Computed values

| Formula | Space group | Case | Method | Remark | Result |
|---|---|---|---|---|---|
| LaZn2PN4 | I-42m | - | r2SCAN+rVV10 | - | incompressibility 171 GPa |
| Ba3TaP3O | Pnma | - | r2SCAN+rVV10 | - | magnetic moment per atom 0.00 μ_B/atom |
| Ga2SiS | I-42d | - | QSGW | - | computed electronic band gap 2.47 eV |
| Ga4GeSb2Se | I-42m | (101) surface | r2SCAN+rVV10 | - | surface energy σ 0.74 J m⁻² |
| In5PbSb3Te | P1 | (03-1) surface | r2SCAN+rVV10 | - | surface energy σ 0.49 J m⁻² |
| BiSc3Te2 | Immm | - | r2SCAN+rVV10 | - | shear modulus G 37 GPa; E-modulus 93 GPa |
| KPdP | P21/c | - | DFT-r2SCAN | - | cell volume per atom 24.4 Å^3/atom |
| Er2V2O7 | Fd-3m | - | DFT-r2SCAN | - | spectral bandwidth of optical hyperbolicity 0.00 eV; chroma C* 3; L* 55; CIELAB a* -3; b* -2; solar absorptance αs (flat surface) 79 % |
| Hf2ZrO | Cc | - | DFT (LDA) | - | cell volume per atom 16.5 Å^3/atom |
| Ag11V6O26 | P-1 | - | r2SCAN+U | - | magnetic moment per atom 0.00 μ_B/atom |
| Sr2ZnAl | R3m | - | r2SCAN+rVV10 | the magnetic order is undecided | largest atom-resolved magnetic moment 0.02 Bohr magnetons; μ_0M_s 0.01 T; absolute value of the spin polarization at EF 3 % |
| HfSeS | P3m1 | - | HSE06+D3 | - | formation enthalpy -1.65 eV per atom |
| Sr2OsH6 | Fm-3m | temperature: 300 | DFT-HSE06 | - | BTE-calculated κ_latt in the direction of easiest heat flow at room temperature (DFT-HSE06) 12.74 W/m·K; κL,avg (300 K, isotopically pure, BTE, HSE06) 13.00 W/m·K; relative contribution of four-phonon processes to the scattering of heat-carrying modes at room temperature, from the Boltzmann transport equation with HSE06 15.0 %; Λ50 at room temperature (phonon BTE, HSE06) 47.5 nm; BTE-calculated a-axis lattice thermal conductivity κL at room temperature at the HSE06 level 12.74 W/m·K; κL along b at room temperature (BTE, HSE06) 12.74 W/m·K |
| Ge2SiSb3 | C2/m | - | r2SCAN+D4 | - | lattice thermal conductivity along the a axis at room temperature from the Boltzmann transport equation with r2SCAN 3.72 W/m·K; b-axis κl at room temperature obtained by solving the BTE with the r²SCAN functional 17.37 W/m·K; phonon thermal conductivity along the c axis at room temperature from r2SCAN Boltzmann transport calculations 4.96 W/m·K; relative weight of four-phonon processes in the scattering of heat-conducting phonons at room temperature (r2SCAN Boltzmann transport) 7.0 %; phonon MFP at 50% of cumulative κL at room temperature from the Boltzmann transport equation with r2SCAN 90.6 nm; isotopically pure average lattice thermal conductivity at room temperature (r2SCAN, BTE) 9.34 W/m·K |
| hexagonal MoP | - | - | DFT-r2SCAN | - | formation enthalpy -0.71 eV per atom |
| BaS3 | P-421m | - | r2SCAN+rVV10 | - | incompressibility 42 GPa |
| YPt2Ge | Pnma | - | DFT-r2SCAN | - | formation enthalpy -1.10 eV per atom |
| SrCa4O5 | C2/m | - | DFT-HSE06 | - | cell volume per atom 14.5 Å^3/atom |
| 3R-NbSe2 | - | - | vdW-DF3-opt2 | - | formation enthalpy -0.87 eV per atom |
| Sb3Se4 | R-3m | - | r2SCAN, from the optical spectrum | - | plasma frequency ωp of the free electrons 3.83 eV |
| RbTl2Sn2 | I4/mmm | - | r2SCAN+rVV10 | - | formation enthalpy -0.16 eV per atom |
| Na3Zn2SbO6 | C2/m | - | DFT-r2SCAN | - | formation enthalpy -1.78 eV per atom |
| K2ZnTiO4 | Pca21 | - | Boltzmann equation in r2SCAN | - | mean phonon Γ/ω at room temperature (r2SCAN BTE) 12.58 % |
| FeTiSbO6 | P42nm | (100) surface | r2SCAN+U+rVV10 | - | surface energy σ 1.43 J m⁻² |